Computed values

We ran r²SCAN on tetragonal thorium cobalt germanide ThCo₂Ge₂ (space group P4/nmm) (magnetic moments reversed on every other (110) plane) (remark: doubtful) and found that its highest spin magnetic moment among all atomic sites is 0.853 μB.

We ran r²SCAN on monoclinic lead cobalt tungsten oxide Pb₂CoWO₆ (space group C2/m) and found that its highest spin magnetic moment among all atomic sites is 2.690 μB.

We ran PBEsol on Sc2BiFeO6 (space group Cm) (-2% biaxial strain in the (001) plane) and found that its highest spin magnetic moment among all atomic sites is 3.834 μB, its elastic strain energy is 3.540 meV per atom and its mean in-plane stress σ∥ (positive = tensile) is -1.465 GPa.

When Ti5Co4Sb4 (space group R3m) is calculated with PBE, the highest spin magnetic moment among all atomic sites is 1.250 μB.